## Ba2ZnCdO2Se2 (Pm)
GGA-PBE results
average Cd nearest-neighbor distance: 2.248 Å